Formula, Space group, Functional, Electron effective mass [m₀]
TlPu2O6, P-31m, DFT (r2SCAN), 2.00
rhombohedral MnHf(SO4)3, R3c, r2SCAN+U, 3.60
Ac2N2Se, C2/c, DFT (r2SCAN), 0.43
Na6HF5, C2/m, DFT (r2SCAN), 1.80
cubic SrCaSn, F-43m, DFT (r2SCAN), 0.55
rhombohedral Na2ReBr6 (sodium hexabromorhenate(IV)), R-3, r2SCAN+rVV10, 4.30
trigonal NaTlSO4, P31c, DFT (r2SCAN), 0.88
monoclinic CrVO4 (chromium(III) vanadate), C2/m, r2SCAN+U, 2.70
orthorhombic LiMgPO4 (lithium magnesium orthophosphate), Pnma, DFT (r2SCAN), 0.52
monoclinic Fe6O7F5, C2, r2SCAN+U, 1.30
rhombohedral KBa3US6, R-3c, r2SCAN+rVV10, 4.00
orthorhombic RbCaCuF6, Imma, DFT (r2SCAN), 4.90
K2HgSnTe2Se2, Fmm2, r2SCAN+rVV10, 0.37
orthorhombic Ga4Sb2O9, Pbam, DFT (r2SCAN), 0.69
rhombohedral Cu3MoO3F3, R3, DFT (r2SCAN), 1.40
orthorhombic C12H12N2O2S2Zn, Fdd2, r2SCAN+rVV10, 7.40
RbLiCl2, Cmcm, r2SCAN+rVV10, 0.46
rhombohedral Sr2PdPtO6, R-3, DFT (r2SCAN), 2.10
orthorhombic KHoZnSe3, Cmcm, r2SCAN+rVV10, 0.55
NiNb3(PO4)6, P1, r2SCAN+U, 2.40
orthorhombic HgCl2·H2O, Cmc21, r2SCAN+rVV10, 0.49
KZn(BH4)3, R3, DFT (r2SCAN), 1.10
LiBaPrO3, P21/m, DFT (r2SCAN), 0.64
monoclinic Tl2Se5, C2/m, r2SCAN+rVV10, 0.19
SrMg2TcN4, Pmn21, DFT (r2SCAN), 2.60
monoclinic Tl3Mg2US6, C2/m, DFT (r2SCAN), 4.30
triclinic CaAl2SiO6, P1, DFT (r2SCAN), 0.46
orthorhombic BaH2 (barium dihydride), Pnma, DFT (r2SCAN), 0.66
monoclinic Ba2CuO2I, P21/m, r2SCAN+rVV10, 1.20
tetragonal Bi2ZnTiO6 (bismuth zinc titanate), P4mm, DFT (r2SCAN), 0.40
triclinic NaHgBr3, P-1, r2SCAN+rVV10, 0.41
trigonal MgInIO6, P-31c, DFT (r2SCAN), 0.38